Computed values

Calculations on NbRe3Se6Te2 (No. 156) with r2SCAN+D3(BJ) yield a density of states within about 0.4 eV of the Fermi level of 0.744 states/eV per atom.